Calculated properties

Compound & System & Theory & Remark & Result \\
\hline
a Ge dangling bond (backed by three Ge) near the interface of GeO2 on Ge(001) & 1.5 Å into the Ge from interface 2, total charge 0, reaction: Ge• + H2O → Ge-OH + H & r²SCAN+rVV10 & one path at one site in one model; more than one step, with one saddle converged; not checked against measurements & forward barrier 1.63 eV \\
alpha-cristobalite SiO$_{2}$ (101) surface carrying 4.9 × 10¹⁴ single silanols/cm² & band of the C-C stretch of CH3 bonded to C (mixed with the rock of CH3 bonded to C; the 2nd highest in wavenumber of 3 such; one mode per cell) at the reacting site after the step O-H* + Mo(NtBu)2(NMe2)2 → O-Mo(NtBu)2(NMe2)* + HNMe2, slab model with a cell area of 1.6 nm² & DFT-PBEsol & not checked against measurements; the product may have lower forms & infrared intensity (per cell, field normal to the surface) 15 km/mol \\